Rb2NaCoH6 (rubidium sodium cobalt hydride) in #164
functional: SevenNet-0 (machine-learned potential)
shear modulus (Hill average): 6.62 GPa
Young's modulus (Hill average): 16.52 GPa
elastic constant C11: 14.45 GPa
elastic constant C12: 5.87 GPa
elastic constant C13: 4.63 GPa
elastic constant C33: 51.38 GPa